DFT results

compound  symmetry  system  theory  result  measured
Ag3CuI4  P-43m, #215  under biaxial strain of +0.8% in the (110) plane  GFN1-xTB (tight binding)  volume 34.5 Å³/atom  -
luzonite-type As4Ga3In  -  -  GGA-PBEsol  lattice constant a 5.767 Å; density 5.400 g/cm³; mean distance to the nearest neighbour 2.483 Å; shortest distance from As to its first shell of neighbours 2.467 Å; longest distance from As to its first shell of neighbours 2.592 Å  -
Mg2O3Zn  P-3m1, #164  under biaxial strain of +1.5% in the (0001) plane  GGA-PBEsol  volume 9.7 Å³/atom  -
simple cubic Ge  Pm-3m  -  GGA-PBEsol  bulk modulus 80 GPa  Ge (diamond, Fd-3m): bulk modulus 75 GPa (300 K)
IrNi2PtSi4  Pm, #6  -  GGA-PBE  density of states within about 0.2 eV of the Fermi level 0.280 states/eV per atom  -
CaCu5-type LaNi5  P6/mmm  -  r²SCAN  net magnetic moment 0.28 μB/atom  -
SnTeZr  P4/nmm, #129  -  rev-vdW-DF2  volume 25.0 Å³/atom  -
CuInLiS3  Imm2, #44  -  LDA  volume 17.8 Å³/atom  -
Al3AsP2  P3m1, #156  [0001] axis strained uniaxially by +1.5%  MS2  volume 21.5 Å³/atom  -
PtSi2Ti  Pmmm, #47  -  GGA-PBEsol  density of states within about 0.4 eV of the Fermi level 0.560 states/eV per atom  -
GaIn4P3Sb2  R3m, #160  under biaxial strain of +1.5% in the (0001) plane  GGA-PBEsol  theoretical band gap 0.00 eV  -
CdGeO6SnZn  R3, #146  -  GGA-PBEsol  lattice constant a 5.260 Å; lattice constant c 14.33 Å; density 6.748 g/cm³; mean distance to the nearest neighbour 1.976 Å  -